DFT results

HSE06 hybrid DFT run on ordered Ta0.5Nb0.5C (P-1, triclinic), point defect V_Ta^{×} (site 2 of 2), supercell size: 32 atoms, reference: pure elements (remark: doubtful: it includes the strain energy of another functional's geometry) finished: E_form = 5.1 eV